First-principles data

When the reaction SiH2Cl2(g) → SiHCl2* + H* (dissociative adsorption) at two bonded surface atoms (bare Si and bare Si) on otherwise hydrogen-terminated Si(110) surface (lateral cell area of 1.25 nm²) is calculated with r2SCAN+rVV10, the R(Si-Si) in the transition-state geometry, new bond is 2.94 Å, the TS distance between the H and Si atoms that become bonded is 1.65 Å, the transition-state interatomic distance of the Si–H bond broken in the reaction is 1.65 Å and the ν<sub>i</sub>(TS), lower bound is 117 cm⁻¹.
When Sr on Hf's site in monoclinic HfO2 [P21/c] (net spin 0 μB at charge 0 and 1 μB at charge -1, in a metastable form at charge 0) is calculated with HISS (remark: one charge is never the lowest (negative U); such values missed their lab check), the vertical transition energy for radiative electron capture, initial charge state 0 is 0.12 eV.
When an As substitutional on Mo in 2H-MoS<sub>2</sub> (chemical potentials referenced to the elemental phases) is calculated with rev-vdW-DF2 with HSE06 band edges (remark: not checked against measurements), the E<sub>form</sub> (E<sub>F</sub> at midgap) is 4.90 eV and the lowest-formation-energy charge state at midgap is -1 e.
We ran harmonic transition-state theory on RPBE//rev-vdW-DF2 on Al(acac)Cl₂* → AlCl₂* + acac* on the Al/Co-terminated CoAl(110) surface (acac: acetylacetonate) (remark: the reactant is unbound in this method, so this means little) and found that its base-10 logarithm of the forward reaction rate constant in s⁻¹ at 200 °C is 6.1, its base-10 logarithm of the forward reaction rate constant in s⁻¹ at 300 °C is 7.3 and its base-10 logarithm of the forward reaction rate constant in s⁻¹ at 400 °C is 8.2.
When an Au substitutional on Si in alpha-quartz SiO<sub>2</sub> [P3<sub>2</sub>21] (overall spin moment 1 μB when the defect charge is -2, 0 μB when it is -3, metastable arrangement when it is -2) is calculated with HSE06 (remark: an unsure charge correction), the mass-weighted lattice relaxation ΔQ between the -2 and -3 charge states is 6.90 amu^½ Å and the maximum atomic displacement between charge states -2 and -3 is 0.72 Å.
We ran LAK on r2SCAN geometries on an O atom (bonded to 2 Ga and 1 Zn; 3.10 Å from the defect) at interstitial H (charge -1; as a hydroxyl; nearest metals Zn at 2.4 Å, Zn at 2.4 Å, Ga at 2.6 Å, In at 2.9 Å and In at 3.5 Å) in a-InGaZnO<sub>4</sub> at a low density of 5.24 g/cm³ (remark: such values missed their lab check; a learned potential made the glass; it may ionize in a larger cell; metals trap two of the electrons, and in HSE06 such forms are almost never as stable as charge +1) and found that its ¹⁷O quadrupole coupling constant (C_Q) is 5.30 MHz.
When the reaction [C6H6N]* + Mo(MeCp)(CO)2(NO) → [C6H6N]Mo(MeCp)(CO)(NO)* + CO (Mo(MeCp)(CO)2(NO) = dicarbonyl(methylcyclopentadienyl)(nitrosyl)molybdenum) at a full inhibitor layer of aniline (bound by aniline + OH* → C6H6N* + H2O; 4.5 per nm²) on amorphous Al2O3 with 7.2 OH per nm² (1.11 nm² cell, gas at 10 Pa) is calculated with transition-state theory on optB88-vdW//r2SCAN+rVV10 (remark: not checked against measurements; from a constrained structure, not a true saddle; one patch of a glass that a learned potential made; the slab has a lower form; with estimated vibrations), the Arrhenius activation energy for reaction from the adsorbed state (250 °C) is 4.80 eV, the log10 k<sub>fwd</sub> (k<sub>fwd</sub> in s⁻¹, adsorbed reactant) at 250 °C is -34.9 and the log10 of the fraction of impinging molecules that react at 250 °C is -46.5.
We ran HSE06 ΔSCF on an Al atom (bonded to 5 O at 1.77 to 1.93 Å; 1.4 Å into the amorphous Al2O3 from the interface) in a stack of amorphous Al2O3 on amorphous Si3N4 (remark: atoms' shifts narrowly missed their lab check; one small model of the interface; the frozen core made Al's shifts 12% off in test molecules) and found that its Al 2p core-level shift with respect to the mean binding energy in the a-Al<sub>2</sub>O<sub>3</sub> interior is -0.69 eV.
We ran RPBE on rescaled r2SCAN geometries on a freestanding 2.99-nm-thick (0001)-oriented thin film of Ru [P6<sub>3</sub>/mmc] (14 ML, T = 300 K, I ∥ [11-20]) (remark: not checked against measurements) and found that its width-normalized ballistic conductance at ΔE<sub>F</sub> = -0.2 eV is 55.9 G₀/nm, its width-normalized ballistic conductance at ΔE<sub>F</sub> = -0.1 eV is 55.4 G₀/nm, its width-normalized ballistic conductance at ΔE<sub>F</sub> = +0.1 eV is 58.7 G₀/nm and its width-normalized ballistic conductance at ΔE<sub>F</sub> = +0.2 eV is 58.5 G₀/nm.
When an isolated pair of neutral Rb and Pd atoms (lowest electronic state found, positive if the Pd end is positive) is calculated with scalar-relativistic r2SCAN, the electric dipole moment at an internuclear distance of 2.2 Å is -6.14 D and the electric dipole moment at an internuclear distance of 2.4 Å is -6.32 D.
We ran r2SCAN+rVV10 on rev-vdW-DF2 geometries on an ordered monolayer of the alkyne C6H10 (R-C≡CH → RCC* + ½ H2, R = butyl) on bare Co(0001) (5.44 molecules per nm², 2 per cell) (remark: not checked against measurements) and found that its monolayer formation energy per molecule from the uncoated substrate and the vapor (negative values favorable) is -2.13 eV and its bare-surface work function Φ<sub>0</sub> is 5.11 eV.
When an m-ZrO<sub>2</sub> (-111) slab in vacuum (P21/c, 5 cation layers) (in-plane cell optimized, areas taken as A<sub>0</sub> (as cut), no surface passivation) is calculated with r2SCAN+rVV10 (remark: not checked against measurements), the mean cation–O bond length for 2-coordinate O at the surface is 1.97 Å, the average q<sub>Bader</sub> of surface O bound to 2 cations is -1.20 e, the mean cation–O bond length for 3-coordinate O at the surface is 2.14 Å, the average q<sub>Bader</sub> of surface O bound to 3 cations is -1.33 e, the mean cation–O bond length for 4-coordinate O at the surface is 2.19 Å and the average q<sub>Bader</sub> of surface O bound to 4 cations is -1.36 e.
When an In substitutional on C in 4H-SiC (at the 2b Wyckoff position with 4 Si nearest neighbours, average distance 1.88 Å) is calculated with r2SCAN with HSE06 band edges (remark: such peaks were too low in GaN; this method missed its lab check on levels), the emission peak energy for radiative hole capture in charge state -1 is 1.91 eV.
When a regular O atom near the interface of Al2O3 on cation-terminated In0.5Ga0.5As(001) (0.6 Å into the amorphous Al2O3 from interface 2, the lower cation-terminated (001) face of In0.5Ga0.5As against Al2O3, total charge +1, reaction: H in a bond of the channel → H on the interface's O) is calculated with HSE06 + transition-state theory with a kT/h prefactor (remark: one path at one site in one model; the bonds that change differ from those named; not checked against measurements), the log10 k<sub>f</sub> (k<sub>f</sub> in s⁻¹, ZPE-corrected) at 125 °C is 5.5, the log10 k<sub>f</sub> (k<sub>f</sub> in s⁻¹, ZPE-corrected) at 400 °C is 8.8, the log10 of the ZPE-corrected reverse rate constant in s⁻¹ at 125 °C is -1.0 and the log10 of the ZPE-corrected reverse rate constant in s⁻¹ at 400 °C is 4.9.
We ran r²SCAN on an In atom (bonded to 6 O; 2.79 Å from the defect) at interstitial H (charge -1; as a hydroxyl; nearest metals In at 2.6 Å, In at 2.7 Å, In at 2.8 Å, In at 2.9 Å and In at 2.9 Å) in In<sub>2</sub>O<sub>3</sub> with an amorphous structure (remark: such values missed their lab check, which had only other elements; a learned potential made the glass; it may ionize in a larger cell; metals trap two of the electrons, and in HSE06 such forms are almost never as stable as charge +1; includes a lasting rearrangement of the glass) and found that its indium-115 quadrupolar coupling C_Q is 178 MHz and its quadrupolar asymmetry parameter η<sub>Q</sub> is 0.24.
When the reaction Ni(iPr-amd)2* → Ni(CH3CH(CH3)NC(CH3)NC(CH3)CH3)(iPr-amd)* + H* on Al/Ni-terminated NiAl(110) precovered with 12.2 Al per nm² (1.64 nm² cell, iPr-amd: N,N'-diisopropylacetamidinate) is calculated with rev-vdW-DF2 (remark: this method missed its lab check on clean surfaces' barriers; the surface itself rearranges; the clean surface was searched harder than the layer), the ΔΔE_TS (covered − clean, each vs. gas phase) is -1.44 eV.
When one HF molecule in amorphous SiBCN with 8% H (modelled as Si28B24N54C8H10) (at one cell's lowest site, centred 1.91 Å from the nearest atom of the undisturbed glass, closest contact H to N 1.51 Å) is calculated with r2SCAN on r2SCAN+rVV10 geometries (remark: not checked against measurements; the glass is a bond-switching model; for the intact gas, which may also react with the glass), the ΔE<sub>sol</sub> (free gas → dissolved state, negative if exothermic) is -0.63 eV.
We ran r2SCAN+rVV10 on a pseudomorphic Co film on Pt(111) (remark: this method missed its lab check on wetting; the slab's magnetism may be an artefact) and found that its per-atom atomization energy of the first adsorbed monolayer, to free atoms and the bare substrate is 4.64 eV and its E<sub>buried</sub> − E<sub>overlayer</sub> per film atom, for the first monolayer under the top substrate layer is -0.79 eV.
When the reaction HCHO* → HCO* + H* on Mo/Si-terminated tetragonal MoSi2(110) is calculated with harmonic transition-state theory on optB88-vdW//rev-vdW-DF2 (remark: the same calculation in rev-vdW-DF2 missed its lab check on barriers), the base-10 logarithm of the forward reaction rate constant in s⁻¹ at 200 °C is 8.3, the base-10 logarithm of the forward reaction rate constant in s⁻¹ at 300 °C is 9.2, the base-10 logarithm of the forward reaction rate constant in s⁻¹ at 400 °C is 9.8, the log10 k<sub>b</sub> (s⁻¹ per site, unit coverages) at 300 °C is 7.9 and the reactive sticking coefficient at 300 °C (log10) is 0.0.
When gaseous HBr (name: hydrogen bromide) is calculated with PBE0-D3(BJ)//ωB97X-D3(BJ) (remark: not checked against measurements; the ion is at best metastable), the electron affinity (adiabatic, anion in loosely held pieces) is -0.12 eV and the vertical photodetachment energy of the anion (loosely associated fragments) is 2.44 eV.
When a Ga atom (neighbours O at 1.82, 1.83 and 1.84 Å; nearest metal Zn at 2.82 Å; 1.81 Å from the defect) with the most spin in its sphere at an O vacancy holding one H (charge 0; as H on metal; the missing O was bonded to 1 Ga and 3 Zn; nearest metals Zn at 1.8 Å, Ga at 1.8 Å, Zn at 2.9 Å, Zn at 3.4 Å and Zn at 3.4 Å) in amorphous In-Ga-Zn oxide (In:Ga:Zn = 1:1:2) is calculated with LAK on r2SCAN geometries (remark: not checked against measurements; a learned potential made the glass; the isotropic part lacks core polarization; this form is never the stable one in HSE06), the ⁶⁹Ga Fermi-contact hyperfine constant is 919 MHz, the ⁶⁹Ga principal hyperfine coupling (smallest in magnitude) is 858 MHz, the intermediate-magnitude ⁶⁹Ga A-tensor principal component is 860 MHz and the largest-magnitude principal component of the gallium-69 hyperfine interaction is 1039 MHz.
When an O atom (bonded to 2 In and 1 Ga; 1.87 Å from the defect) at interstitial H (charge -1; as a hydroxyl; nearest metals Ga at 2.6 Å, In at 2.6 Å, Ga at 2.6 Å, In at 2.7 Å and Ga at 3.1 Å) in amorphous In-Ga-Zn oxide (In:Ga:Zn = 2:2:1) is calculated with HSE06 on r2SCAN geometries (remark: such values missed their lab check; a learned potential made the glass; it may ionize in a larger cell; metals trap two of the electrons, and in HSE06 such forms are almost never as stable as charge +1), the ¹⁷O quadrupole coupling constant (C_Q) is 3.85 MHz.
When the reaction Mg* + 2 Hhfac(g) → Mg vacancy holding 2 H + Mg(hfac)2(g) at a top Mg atom (originally bonded to 5 O) on bare MgO(100) (1.41 nm² cell) is calculated with rev-vdW-DF2//r2SCAN+rVV10 (remark: r2SCAN+rVV10 missed its lab check on which materials etch), the overall reaction energy per removed atom is -0.33 eV.
We ran scalar-relativistic PBE0 on a pair of neutral Na and Xe atoms in vacuum (lowest-lying state found, measured from the free-atom dissociation limit) (remark: not checked against measurements) and found that its pair interaction energy at an interatomic distance of 0.2 Å is 10454.5 eV, its pair interaction energy at an interatomic distance of 0.25 Å is 6449.5 eV, its pair interaction energy at an interatomic distance of 0.3 Å is 4292.8 eV, its pair interaction energy at an interatomic distance of 0.4 Å is 2126.5 eV, its pair interaction energy at an interatomic distance of 0.45 Å is 1539.4 eV and its pair interaction energy at an interatomic distance of 0.5 Å is 1142.5 eV.
We ran r2SCAN+rVV10//rev-vdW-DF2 on CH3NCH2 adsorbed on Si-terminated MnP-type RhSi(011) (axes b < a < c) (remark: the same calculation in rev-vdW-DF2 missed its lab check) and found that its adsorption energy ΔE<sub>ads</sub> (exothermic negative) is -1.65 eV and its formation energy relative to CH<sub>4</sub>(g), NH<sub>3</sub>(g) and H<sub>2</sub>(g) is 1.84 eV.
When the reaction CCC* → C2* + C* on Si-terminated TiSi(210) (axes b < c < a) is calculated with r2SCAN+rVV10//rev-vdW-DF2 (remark: the same calculation in rev-vdW-DF2 missed its lab check; the surface itself rearranges), the forward activation barrier from the adsorbed reactant is 2.12 eV.
When rammelsbergite (NiAs<sub>2</sub>) [Pnnm] (r²SCAN meta-GGA geometry, axes labelled b, a, c from longest to shortest) is calculated with LAK + Boltzmann transport with a constant mean free path (remark: the same calculation in r2SCAN missed its lab check; the mean Hall coefficient's sign depends on the scattering that is assumed), the low-field ordinary Hall constant at 295 K for a field applied along the a direction (positive if hole-like) is -1.30 ×10⁻¹⁰ m³/C, the ordinary R<sub>H</sub> (B ∥ b, B → 0, 295 K) is -0.746 ×10⁻¹⁰ m³/C, the ordinary weak-field Hall coefficient at 295 K with the field along the c axis (negative for electron-like carriers) is -7.88 ×10⁻¹⁰ m³/C and the ordinary Hall effect (OHE) coefficient averaged over orientations at 295 K (weak field, negative for electrons) is -3.31 ×10⁻¹⁰ m³/C.
When Al randomly substituted for Zr in ZrN [Fm-3m] (12% of Zr sites, equivalent to 5.8 per 100 total lattice sites) is calculated with GGA-PBEsol, the DOS at E<sub>F</sub> is 0.31 states/(eV atom).
We ran r²SCAN on O-doped GaN (P63mc, 6.25% of N sites substituted, 2.7×10²¹ cm⁻³) (neutral dopants in a periodic supercell, undoped r2SCAN lattice parameters, without SOC) (remark: not checked against measurements) and found that its rigid-band Fermi level above the CBM of the pristine host at the same electron density is 1.883 eV and its DOS at the Fermi level in the rigid-band approximation (undoped host, same electron density) is 3.7e+21 per eV per cm³.
We ran r2SCAN ΔSCF on r2SCAN+rVV10 geometries on a surface Mo atom (bonded to 10 Mo, and to Cl of the adsorbate; level with the adsorbate-free surface's top heavy atom; one of 4 alike) beside reacted TiCl4 (split into Cl2Ti (on Mo) and 2 × Cl (on Mo)) on clean Mo(110) surface (coverage 0.89 × 10¹⁴ cm⁻²) (remark: its lab check passed, but had no case like this; other products may be lower) and found that its Mo 3d5/2 core-level binding energy (CLBE, Fermi-level reference, aligned to one measured peak) is 227.73 eV, its binding energy offset of the molybdenum 3d5/2 photoemission peak from the substrate's own peak is -0.17 eV, its initial-state contribution to the substrate-referenced molybdenum 3d5/2 binding-energy shift is -0.06 eV and its final-state relaxation term in BE(Mo 3d5/2) − BE(substrate Mo 3d5/2) is -0.11 eV.
We ran ωB97M-V/SMD//B3LYP-D4 on the intermediate in the aqueous oxidation of the Si-Si bond of Si(OH)-Si under the dimer of a nine-atom cage cut from Si(100) and capped with H (a cluster model of silicon) by peracetic acid (3 further explicit waters, etchant at 1 mol/L, multistep oxidation; at this point: adduct) and found that its WBI of the Si–Si bond to the leaving group is 0.85, its central Si atomic charge (IAO) is 0.76 e and its net atomic charge of the leaving Si from IAO population analysis is 0.16 e.
When N on O's site in hexagonal La2O3 [P-3m1] (on the 1a site with 6 La + 6 O neighbours at a mean 2.94 Å, with the pure elements as reservoirs) is calculated with r2SCAN with HSE06 band edges (remark: not checked against measurements), the E<sub>form</sub> (E<sub>F</sub> at midgap) is 4.92 eV and the lowest-formation-energy charge state at midgap is -1 e.